Simulation summary

| formula | system | theory | remark | result |
|---|---|---|---|---|
| germanium (space group Fd-3m) with a substitutional antimony concentration of 1.4×10²¹ atoms/cm³ (3.12 at.%) | periodic neutral impurities, r2SCAN lattice of the undoped host, spin-orbit coupling neglected, conduction band minimum taken at the L point | LAK on r2SCAN geometries | the same calculation in HSE06 missed its lab check | Moss–Burstein shift from rigid-band filling of the pure host to the same electron concentration 0.486 eV; electron optical mass (pristine host, rigid-band model, same carrier concentration) 0.215 m_0; ħω_p (unscreened, undoped host in the RBA, equal electron density) 2.96 eV |
| S-doped InP (F-43m, 7.3×10²⁰ cm⁻³, 3.7% of P sites substituted) | ordered doping with neutral centers, lattice parameters constrained to undoped r2SCAN+rVV10 values, excluding spin-orbit coupling | LAK on r2SCAN geometries | the same calculation in HSE06 missed its lab check | Moss–Burstein shift from rigid-band filling of the pure host to the same electron concentration 0.924 eV; electron optical mass (pristine host, rigid-band model, same carrier concentration) 0.302 m_0; ħω_p (unscreened, undoped host in the RBA, equal electron density) 1.82 eV |
| Cd-doped InAs (F-43m, 5.6×10²⁰ cm⁻³, 3.12% of In sites substituted) | ordered doping with neutral centers, lattice parameters constrained to undoped r2SCAN+rVV10 values, excluding spin-orbit coupling | LAK on r2SCAN geometries | the same calculation in HSE06 missed its lab check | absorption-edge blueshift of the pristine host in the rigid-band approximation (RBA) at equivalent hole doping 0.353 eV; rigid-band optical mass of the undoped host at the same hole density 0.490 m_0; unscreened plasma energy Ep for an equal density of holes in the frozen band structure of the undoped crystal 1.25 eV |
| Mg-doped InP (F-43m, 6.25% of In sites substituted, 1.2×10²¹ cm⁻³) | ordered doping with neutral centers, lattice parameters constrained to undoped r2SCAN+rVV10 values, excluding spin-orbit coupling | r2SCAN meta-GGA | the same calculation in HSE06 missed its lab check | absorption-edge blueshift of the pristine host in the rigid-band approximation (RBA) at equivalent hole doping 0.519 eV; rigid-band optical mass of the undoped host at the same hole density 0.540 m_0; unscreened plasma energy Ep for an equal density of holes in the frozen band structure of the undoped crystal 1.77 eV |
| Si-doped GaAs (F-43m, 6.9×10²⁰ cm⁻³, 3.12% of As sites substituted) | periodic dopants in charge state q = 0, undoped lattice parameters from r2SCAN, w/o SOC | HSE06 on r2SCAN geometries | this method missed its lab check | absorption-edge blueshift of the pristine host in the rigid-band approximation (RBA) at equivalent hole doping 0.437 eV; rigid-band optical mass of the undoped host at the same hole density 0.403 m_0; unscreened plasma energy Ep for an equal density of holes in the frozen band structure of the undoped crystal 1.53 eV |
| InGaZnO4 (R3m) with Sn on 25% of the Ga sites (3.1×10²¹ cm⁻³) | crystal with Ga and Zn in separate layers, periodic array of neutral dopants, at the undoped r2SCAN lattice, no spin-orbit coupling | TASK on r2SCAN geometries | the same calculation in HSE06 missed its lab check | Moss–Burstein shift from rigid-band filling of the pure host to the same electron concentration 1.906 eV; electron optical mass (pristine host, rigid-band model, same carrier concentration) 0.655 m_0; ħω_p (unscreened, undoped host in the RBA, equal electron density) 2.54 eV |
| GaAs (F-43m) with Mg on 1.56% of the Ga sites (3.4×10²⁰ cm⁻³) | periodic array of neutral dopants, at the undoped r2SCAN lattice, no spin-orbit coupling | r2SCAN meta-GGA | the same calculation in HSE06 missed its lab check | absorption-edge blueshift of the pristine host in the rigid-band approximation (RBA) at equivalent hole doping 0.284 eV; rigid-band optical mass of the undoped host at the same hole density 0.396 m_0; unscreened plasma energy Ep for an equal density of holes in the frozen band structure of the undoped crystal 1.09 eV |
| tetragonal SnO₂ (P42/mnm) doped with 8.6×10²⁰ cm⁻³ H (1.56% of the O sites) | periodic dopants in charge state q = 0, undoped lattice parameters from r2SCAN, w/o SOC | r2SCAN meta-GGA | the same calculation in HSE06 missed its lab check | Moss–Burstein shift from rigid-band filling of the pure host to the same electron concentration 1.279 eV; electron optical mass (pristine host, rigid-band model, same carrier concentration) 0.377 m_0; ħω_p (unscreened, undoped host in the RBA, equal electron density) 1.78 eV |